Cd2SeTe (P-4m2)
functional: HSE06@PBE
calculated widest DOS gap near the Fermi level E_F: 1.206 eV
calculated gap between the highest occupied and lowest unoccupied levels: 1.206 eV